Formula & Case & Functional & Remark & net spin within the atom's Voronoi cell [electrons] \\
\hline
monoclinic hafnium oxide & W–Ca defect pair (W$_\text{Hf}$–Ca$_\text{Hf}$), charge +1, spin 1/2, about C1 symmetry, nucleus: Hf with 7 O at 2.04 to 2.23 Å, 2.22 Å from the atom with the most spin & DD-PBE0 on HSE06 geometries & this charge is never the stable one & -0.011 \\
4H-silicon carbide & P–B defect pair (P$_\text{C}$–B$_\text{C}$), 4H polytype, charge +1, spin 1/2, on the quasi-cubic site of C and the quasi-cubic site of C, about C1 symmetry, nucleus: Si with 3 C at 1.88 to 1.89 Å and 1 B at 1.94 Å, 1.94 Å from the atom with the most spin, mean of 2 alike & PBEsol on HSE06 geometries & - & 0.007 \\